| Compound | Symmetry | Theory | Result |
|---|---|---|---|
| orthorhombic Zr5Ru6Sn | Immm | r2SCAN meta-GGA | unscreened free-electron (Drude) plasma energy 2.06 eV; minimum unscreened plasma energy over polarizations 1.94 eV; ħω of the lowest plasmon 14.03 eV; fraction of incident sunlight absorbed by an opaque specimen 47 %; visible light transmission (VLT) through a 10 nm film 20 %; hyperbolic window width 0.00 eV |
| triclinic ReTe2 | P-1 | r²SCAN+rVV10 | in-plane conduction-band effective mass 0.86 m0; electron DOS mass m_de 1.8 m0; effective density of states at the conduction band edge at 300 K 6e+19 per cm³; energy separation to the next conduction band 0.26 eV; hole effective mass m_p* 0.69 m0; m_h* (∥ layers) 0.96 m0 |
| NdScSi | I4/mmm | r2SCAN meta-GGA | NN Sc–Si separation 2.89 Å; NN Nd–Si separation 3.17 Å |
| tetragonal ScVP | P4/nmm | r2SCAN meta-GGA | ΔH_f -1.2 eV per atom |
| LaCuAl2 | Cmcm | r2SCAN meta-GGA | 5d orbital population per La atom (occupied states) 2.3; lanthanum 5d band centre (filled states only, Fermi level at zero) -1.83 eV; 4f orbital population per La atom (occupied states) 0.1; lanthanum 4f band centre (filled states only, Fermi level at zero) -1.55 eV; 3d orbital population per Cu atom (occupied states) 9.7; copper 3d band centre (filled states only, Fermi level at zero) -3.40 eV |
| FeSn2F6 | P21/c | r²SCAN+U shifted to the HSE06 gap | threshold energy for direct absorption of 1 per micrometer 5.12 eV; calculated absorption edge offset above E_g 1.60 eV; threshold energy for direct absorption of 10 per micrometer 5.34 eV; α_dir(589 nm) 0.00 per μm; theoretical maximum power conversion efficiency of a 0.5 μm thick solar cell from direct absorption 0.1 % |
| orthorhombic RbSrPdF6 | Imma | r2SCAN meta-GGA | ΔH_f -2.8 eV per atom |
| rhombohedral HfTaCN | R3m | r2SCAN meta-GGA | ε_2^inter(3 eV) 3.6; ε_2^inter(5 eV) 7.3 |
| tetragonal LaCuTe2 | P-421m | r²SCAN+rVV10 | 3d orbital population per Cu atom (occupied states) 9.9; centroid of the occupied Cu 3d PDOS (E_VBM = 0) -1.67 eV; 5d orbital population per La atom (occupied states) 1.9; 4f orbital population per La atom (occupied states) 0.2; centroid of the occupied La 4f PDOS (E_VBM = 0) -1.29 eV; 5s orbital population per Te atom (occupied states) 1.7 |
| alpha-AgVO3 | C2/c | r2SCAN meta-GGA | NN V–O separation 1.66 Å; NN Ag–O separation 2.21 Å |
| Mg7Mn5O12 | P3m1 | r²SCAN+U | ΔH_f -2.6 eV per atom |
| Ca3UPu2N6 | C2/m | r2SCAN meta-GGA | μ_0M_s 0.64 T; Fermi-level spin polarization 100 % |
| Cm(H2PO2)3·H2O | P-1 | r²SCAN+rVV10 | size of the spin moment μ_S per curium atom with spin-orbit interaction included 6.30 μB; total spin mag. moment incl. SO coupling 6.84 μB per formula unit |
| Ca2Ir3Ge | R-3m | r2SCAN meta-GGA | perceptual lightness L* 86; CIELAB a* (+ red, − green) -2; CIELAB b* (+ yellow, − blue) 7; CIE 1976 a,b chroma 7 |
| tetragonal Ti2CoIr2PdAl2 | P-4m2 | r2SCAN meta-GGA | average volume per atom 14 Å³/atom |
| trigonal La6Ir2Pt | P-31m | r2SCAN meta-GGA | real part ε_1 of the complex permittivity for 633 nm light -5.6; ε_2 at 633 nm 14 |